Simulation summary

Within r²SCAN, the Ag_{Pt} defect (next to 4 Co, 4 Mn, 2 Ni and 2 Pt) in Mn3Co2Pt2Ni5 (space group Pm) (1-in-4 replacement) (remark: doubtful: the cell isn't fully relaxed) is found to have an energy of substitution of 1.48 eV.
The Sb_{Se} defect in CuGePSe (space group R3m) (1-in-13 replacement) was studied in vdW-DF3-opt2 (remark: doubtful: it includes the strain energy of another functional's geometry), where its energy of substitution equals 1.32 eV.